When Sr3ZnO4 (Pm-3m) is calculated with PBEsol+U, the bulk modulus B is 102 GPa.

We ran DFT (r2SCAN) on CuK5O2Pt (P4/mmm, #123) (lattice parameters set to K5PtAuO2 values) and found that its bulk modulus B is 26 GPa.

We ran rVV10 on STeV (P2/m, #10) and found that its bulk modulus B is 39 GPa.

We ran SevenNet-0 (machine-learned potential) on FeCoPt6 (I4/mmm) and found that its bulk modulus B is 154 GPa.

We ran DFT-PBEsol on La4Tl3 (R-3, #148) and found that its bulk modulus B is 48 GPa.

We ran DFT (r2SCAN) on MgPt2 (Fd-3m, #227) (remark: doubtful) and found that its bulk modulus B is 174 GPa.

When ordered LiTaSe0.5S1.5 (P3m1, #156) is calculated with DFT-PBEsol, the bulk modulus B is 87 GPa.

We ran DFT (r2SCAN) on CdMg5 (Amm2, #38) and found that its bulk modulus B is 43 GPa.

When Co9FePd2 (P3m1, #156) is calculated with PET-OMat-S (machine-learned potential), the bulk modulus B is 153 GPa.

When ordered Mg0.25Cd0.25Hg0.5Te (P3m1, #156) is calculated with PET-OMat-S (machine-learned potential), the bulk modulus B is 32 GPa.

We ran MACE-MPA-0 (machine-learned potential) on GdMoO4 (I4_1/amd, #141) and found that its bulk modulus B is 111 GPa.

When rock-salt ZnTe (Fm-3m) is calculated with DFT (LDA), the bulk modulus B is 72 GPa. In experiments on ZnTe (F-43m), the bulk modulus is 50 GPa.